| Formula | System | Functional | Remark | Result |
|---|---|---|---|---|
| fluorinated wurtzite ZnO (10-10) surface with an F coverage of 11.9 nm⁻² | ligand transfer F* + Zn(C2H5)2 → C2H5* + ZnF(C2H5), which hands C2H5 to a top Zn atom (originally bonded to 4 F and 1 O), A = 1.34 nm² per surface cell | HSE06-D3(BJ)//r²SCAN+rVV10 | r2SCAN+rVV10 missed its lab check on barriers; its electronic state is in doubt; other bonds change too; the saddle may be that of another motion; the surface is metastable, as it has a lower form | activation barrier (from the adsorbed state) 0.19 eV; overall barrier (largest rise from any state to a later one, desorption included) 0.90 eV |
| (0001) surface of β-Si3N4 covered with NH2 (6.0 nm⁻²) and NH (6.0 nm⁻²) | reaction N-SiH2(NEt2)* + NH2 → N-SiH(NEt2)* + NH3 (hydrogen abstraction by a radical; following N-H* + SiH2(NEt2)2 → N-SiH2(NEt2)* + HNEt2; the grafted Si is bonded to one NH of the surface), lateral cell size 1.50 nm² | RPBE//r²SCAN+rVV10 | not checked against measurements | activation barrier (from the adsorbed state) -0.02 eV; transition-state energy (relative to the separated reactants) -0.09 eV; reverse barrier (from the adsorbed products) 0.97 eV; overall barrier (largest rise from any state to a later one, desorption included) 0.09 eV |
| bare W(110) | reaction MeSH → CH3S* + H* (by C-H scission; MeSH = methanethiol), 1.13 nm² cell | optB88-vdW//r²SCAN+rVV10 | r2SCAN+rVV10 missed its lab check on barriers | activation barrier (from the adsorbed state) 0.83 eV; transition-state energy (relative to the separated reactants) -0.72 eV |
| alpha-cristobalite SiO2 (101) surface, single silanol coverage 4.9 /nm² | reaction Hf-O-H* + ZnEt2 → Hf-O-ZnEt* + C2H6 (next cycle's ligand exchange; following O-H* + HfCl4 → O-HfCl3* + HCl and then O-HfCl3* + H2O → O-HfCl2(OH)* + HCl and then O-HfCl2(OH)* + H2O → O-HfCl(OH)2* + HCl and then O-HfCl(OH)2* + H2O → O-Hf(OH)3* + HCl; the grafted Hf is bonded to one O and one OH of the surface), lateral cell area of 1.63 nm² | RPBE//r²SCAN+rVV10 | r2SCAN+rVV10 missed its lab check on barriers | activation barrier (from the adsorbed state) 0.49 eV; transition-state energy (relative to the separated reactants) 1.02 eV; reverse barrier (from the adsorbed products) 1.69 eV; overall barrier (largest rise from any state to a later one, desorption included) 1.02 eV |
| bare Mo(110) surface | reaction Mo(PhEt)2 → C16H19Mo* + H* (by C-H scission; Mo(PhEt)2 = bis(ethylbenzene)molybdenum) at a full inhibitor layer of (dimethylamino)trimethylsilane (bound by SiMe3(NMe2) → SiC5H14N* + ½ H2; 2.0 per nm²), less one molecule per cell,, slab cell with a surface area of 1.54 nm² | rev-vdW-DF2//r²SCAN+rVV10 | not checked against measurements | activation barrier (from the adsorbed state) 0.13 eV |
| Ru(0001) whose terrace holds 1.0 O atoms per nm² | etch step *RuO3 + *O → RuO4(g) (the Ru is an adatom, and takes O from the terrace), A = 1.01 nm² per surface cell | rev-vdW-DF2//r²SCAN+rVV10 | not checked against measurements; a higher saddle may lie on the way; the saddle may be that of another motion | activation barrier 0.82 eV; overall barrier (largest rise from any state to a later one, desorption included) 5.43 eV |
| H-terminated Si(100)-(2×1), one H per surface dimer atom | reaction Si-H* + MoOF4 → Si-F* + MoHOF3, slab cell with a surface area of 1.18 nm² | optB88-vdW//r²SCAN+rVV10 | r2SCAN+rVV10 missed its lab check on barriers; an electron probably moves on adsorption | activation barrier (from the adsorbed state) 0.82 eV |
| fluorinated monoclinic HfO2(-111), with 18.3 F per nm² | ligand transfer F* + SiCl4 → Cl* + SiFCl3, which hands Cl to a top Hf atom (originally bonded to 5 F and 3 O; already with 1 Cl in place of as many F), 1.31 nm² cell | ωB97M-V//r²SCAN+rVV10 | r2SCAN+rVV10 missed its lab check on barriers; a higher saddle may lie on the way; the starting surface has a lower form; the surface is metastable, as it has a lower form | activation barrier (from the adsorbed state) 1.16 eV; transition-state energy (relative to the separated reactants) 0.66 eV; reverse barrier (from the adsorbed products) 0.47 eV; overall barrier (largest rise from any state to a later one, desorption included) 1.75 eV |
| otherwise H-terminated Si(110) | reaction Si2H6(g) → Si2H5* + H* (dissociative adsorption) at two bonded surface atoms (bare Ge and bare Ge), lateral cell area of 1.25 nm² | rev-vdW-DF2//r²SCAN+rVV10 | r2SCAN+rVV10 missed its lab check on barriers | activation barrier (from the adsorbed state) 0.72 eV; transition-state energy (relative to the separated reactants) 0.33 eV; reverse barrier 1.83 eV; overall barrier (largest rise from any state to a later one) 0.72 eV |
| clean (110)-oriented GaP surface | reaction Mg(C5H5)2(g) → MgC5H5* + C5H5* (dissociative adsorption; MgC5H5 goes to the Ga atom and C5H5 to the P atom) at two top atoms that surface each other across a trough (bare Ga and bare P), lateral cell area of 1.25 nm² | RPBE//r²SCAN+rVV10 | r2SCAN+rVV10 missed its lab check on barriers; the saddle covers only part of the step | activation barrier (from the adsorbed state) 1.36 eV; transition-state energy (relative to the separated reactants) 1.64 eV; reverse barrier (from the adsorbed state) 0.18 eV; overall barrier (largest rise from any state to a later one) 1.64 eV |
| amorphous WO3 slab with a surface OH density of 4.1 per nm², modeling the native oxide on tungsten | reaction O-H* + HfCpCl3 → O-HfCl3* + CpH (HfCpCl3 = trichloro(cyclopentadienyl)hafnium), slab cell with a surface area of 1.46 nm² | rev-vdW-DF2//r²SCAN+rVV10 | r2SCAN+rVV10 missed its lab check on barriers; one patch of a glass that a learned potential made | activation barrier (from the adsorbed state) 0.86 eV; transition-state energy (relative to the separated reactants) -0.14 eV |
| hydroxylated monoclinic ZrO2 (-111) surface with a bridging OH density of 4.5 nm⁻² | reaction C6H6N* + H2O → aniline + OH* at a full inhibitor layer of aniline (bound by aniline + OH* → C6H6N* + H2O; 2.3 per nm²), slab cell with a surface area of 1.33 nm² | optB88-vdW//r²SCAN+rVV10 | r2SCAN+rVV10 missed its lab check on layers' densities and losses | activation barrier (from the adsorbed state) 0.33 eV; transition-state energy (relative to the separated reactants) -0.55 eV; reaction energy (from the separated reactants to the adsorbed products) -1.13 eV; reaction energy (from the separated reactants to the separated products) 0.19 eV; desorption energy of the gaseous product 1.32 eV |
| 2×1 reconstruction of the clean Ge(001) surface | reaction Si2H6(g) → Si2H5* + H* (dissociative adsorption; Si2H5 goes to the Ge atom and H to the Ga atom) at the two atoms of one dimer (bare Ge and bare Ga), lateral cell area of 2.56 nm² | HSE06-D3(BJ)//r²SCAN+rVV10 | r2SCAN+rVV10 missed its lab check on barriers | activation barrier (from the adsorbed state) 0.73 eV; transition-state energy (relative to the separated reactants) 0.00 eV; reverse barrier 1.35 eV; overall barrier (largest rise from any state to a later one) 0.73 eV |
| Pt(111), with a quarter layer of O in fcc hollows (2×2) | reaction Ru(dmbd)(CO)3 → C9H9O3Ru* + H* (dissociative adsorption; dmbd = 2,3-dimethylbutadiene), 1.07 nm² cell | rev-vdW-DF2//r²SCAN+rVV10 | r2SCAN+rVV10 missed its lab check on barriers; a higher saddle may lie on the way; its electronic state is in doubt | activation barrier (from the adsorbed state) 1.33 eV; transition-state energy (relative to the separated reactants) 0.11 eV; reverse barrier 0.26 eV; overall barrier (largest rise from any state to a later one) 1.33 eV |
| a-GeSe2 | reaction Se-Se + HF → Se-F + H-Se of one molecule with one Se-Se bond, at the bond site of the lowest-energy saddle point identified | r²SCAN+rVV10 | barely checked against measurements; a learned potential made the glass; probably about 0.2 eV too low, to judge by coupled cluster on molecules | activation barrier (from the molecule's lowest state beside the bond) 1.42 eV |
| amorphous Al2O3 with 7.2 OH/nm² | reaction C3H7O* + H* → iPrOH at a full inhibitor layer of isopropanol (bound by iPrOH + OH* → C3H7O* + H2O; 3.6 per nm²), slab cell with a surface area of 1.11 nm² | HSE06-D3(BJ)//r²SCAN+rVV10 | r2SCAN+rVV10 missed its lab check on layers' densities and losses; one patch of a glass that a learned potential made; the slab has a lower form | activation barrier 0.82 eV; reaction energy (to the adsorbed products) 0.35 eV; reaction energy (to the separated products) 1.22 eV; desorption energy of the gaseous product 0.87 eV |
| bare Ta(110) surface | reaction Ru(dmbd)(CO)3 → Ru(dmbd)(CO)2* + CO* (dissociative adsorption; dmbd = 2,3-dimethylbutadiene), lateral cell area of 1.23 nm² | r²SCAN+rVV10 | this method missed its lab check on barriers | activation barrier (from the adsorbed state) 0.43 eV; transition-state energy (relative to the separated reactants) -7.67 eV; reverse barrier 0.88 eV |
| clean TiN (100) facet | reaction Ru(tmm)(CO)3 → Ru(tmm)(CO)2* + CO* (Ru(tmm)(CO)3 = tricarbonyl(trimethylenemethane)ruthenium) at a full inhibitor layer of butanal (bound by butanal → C4H7O* + ½ H2; 5.6 per nm²), slab cell with a surface area of 1.78 nm² | r²SCAN+rVV10 | not checked against measurements; a higher saddle may lie on the way; from a constrained structure, not a true saddle; its electronic state is in doubt; the inhibitors move aside, over an unknown barrier | activation barrier (from the adsorbed state) 2.59 eV |
| hydrogen-covered InN(0001) | reaction GaCH3(g) + H* → GaH(CH3)* (insertion in a surface bond) at a surface In atom, 0.75 ML H coverage, 1.30 nm² surface cell | RPBE//r²SCAN+rVV10 | not checked against measurements | activation barrier (from the adsorbed state) 0.87 eV; transition-state energy (relative to the separated reactants) -0.79 eV; reverse barrier 0.19 eV |
| silicon-rich hydrogenated amorphous silicon nitride (SiN:H) with 13% H (modelled as Si52N56H16) | reaction Si-N + H2O → Si-OH + H-N of one molecule with one Si-N bond, at one 1.75 Å bond picked as typical, with the attacked Si bonded to 1 H and 3 N, and the leaving N to 3 Si at angles of 108° and 125° to the bond | PBE0-D3(BJ) on r²SCAN+rVV10 geometries | barely checked against measurements; the glass is a bond-switching model; other bonds change too; probably about 0.2 eV too low, to judge by coupled cluster on molecules; the attacked bond doesn't fully break | activation barrier (from the molecule's lowest state beside the bond) 1.88 eV |
| Si(001)-2×1 surface with a single subsurface Ga atom beneath the reactive site, otherwise clean | reaction H* + H* → H2(g) (recombinative desorption) at the two atoms of one dimer (Si-H and Si-H), lateral cell area of 2.36 nm² | HSE06-D3(BJ)//r²SCAN+rVV10 | r2SCAN+rVV10 missed its lab check on barriers | activation barrier 2.51 eV; reverse barrier (from the adsorbed products) 0.56 eV |
| pseudomorphic Ge0.875Sn0.125(001)-2×1 on the Ge lattice (−1.9% strain), with co-adsorbed H on sites surrounding the reaction site | reaction Cl* + H* → HCl(g) (recombinative desorption) at neighbouring atoms of two dimers in one row (Ge-Cl and Ge-H), lateral cell area of 2.56 nm² | r²SCAN+rVV10 | this method missed its lab check on barriers; one random arrangement of the alloy; the saddle may be that of another motion | activation barrier 2.06 eV; reverse barrier (from the adsorbed products) 0.04 eV; overall barrier (largest rise from any state to a later one, desorption included) 2.16 eV |
| amorphous Ta2O5 with 4.7 OH/nm² | reaction O-H* + Mo(PhEt)2 → O-Mo(PhEt)(PhEt·H)* (Mo(PhEt)2 = bis(ethylbenzene)molybdenum), slab cell with a surface area of 1.27 nm² | rev-vdW-DF2//r²SCAN+rVV10 | r2SCAN+rVV10 missed its lab check on barriers; a lower path may exist; crowded by its periodic images; one patch of a glass that a learned potential made; the slab has a lower form | activation barrier (from the adsorbed state) 1.19 eV; transition-state energy (relative to the separated reactants) 0.01 eV |
| Br-terminated Ge(111) | reaction H2(g) + Br* → H* + HBr(g) (exchange with a surface group; the two bonds swap partners) at a surface Ge atom, lateral cell area of 1.25 nm² | HSE06-D3(BJ)//r²SCAN+rVV10 with a CCSD(T) cluster correction | not checked against measurements; a higher saddle may lie on the way | activation barrier (from the adsorbed state) 1.85 eV; transition-state energy (relative to the separated reactants) 2.42 eV; reverse barrier (from the adsorbed products) 2.02 eV; overall barrier (largest rise from any state to a later one, desorption included) 2.42 eV |